Computed values

| compound | case | functional | remark | initial-state Ga 1s core-level binding energy shift relative to the Ga average in the defect-free film [eV] | Ga 1s binding energy shift without final-state effects, relative to the same atom in the absence of the defect [eV] |
|---|---|---|---|---|---|
| InGaZnO<sub>4</sub> (amorphous) | Ga atom (bonded to 4 O; 3.67 Å from the defect) at an O vacancy (charge 0; the missing O was bonded to 1 In and 3 Zn; nearest metals Zn at 1.6 Å, Zn at 1.8 Å, In at 1.9 Å, Zn at 2.5 Å and Ga at 3.3 Å) | r2SCAN | not checked against measurements; a learned potential made the glass; with the core hole its sign may differ | -0.13 | -0.02 |